Simulation summary

formula & space group & case & functional & energy of cleavage [J/m2] \\
\hline
Ti$_3$Te$_2$ & I4/mmm, #139 & free-standing 2D crystal, N = 2 layers & vdW-DF2 & 0.31 \\
Te$_2$Se & P6$_3$mc, #186 & free-standing 2D crystal, N = 2 layers & SevenNet-l3i5+D3(BJ) (machine-learned potential) & 0.54 \\
TaSnSSe$_3$ & Pm, #6 & free-standing 2D crystal, N = 2 layers & rVV10 & 0.41 \\
Hf$_2$PSe$_2$ & R-3m, #166 & free-standing 2D crystal, layer number N = 1 & r²SCAN+D3(BJ) & 0.42 \\
TaSn$_3$S$_6$Se$_2$ & Pm, #6 & free-standing 2D crystal, N = 2 layers & rVV10 & 0.37 \\
InAlS$_3$ & C2/m, #12 & free-standing 2D crystal, N = 2 layers & r²SCAN+D3(BJ) & 0.29 \\
Zr$_2$NbTe$_6$ & C2/m, #12 & free-standing 2D crystal, layer number N = 1 & vdW-DF2 & 0.25 \\
AsSe2 & C2/m & sheet, 3 layers & r²SCAN+D3(BJ) & 0.36 \\
HRhS2 & Pmn21 & sheet, 2 layers & rVV10 & 0.43 \\
calcium iodide & R-3m, #166 & free-standing 2D crystal, N = 4 layers & HSE06+D3 & 0.11 \\
YInSe3 & R3m & sheet, 2 layers & r²SCAN+D3(BJ) & 0.51 \\
ZrS3 & P21/m & sheet, 2 layers & rev-vdW-DF2 & 0.33 \\
W2S3Te & P2/m & sheet, 3 layers & PET-OMat-S+D3(BJ) (machine-learned potential) & 0.57 \\
1T'-tungsten telluride & P2$_1$/m, #11 & free-standing 2D crystal, N = 2 layers & r²SCAN+D3(BJ) & 0.44 \\
Ga$_2$SeS & P2/m, #10 & free-standing 2D crystal, layer number N = 1 & r²SCAN+D4 & 0.24 \\
WSTe & Pm & sheet, 2 layers & rVV10 & 0.48 \\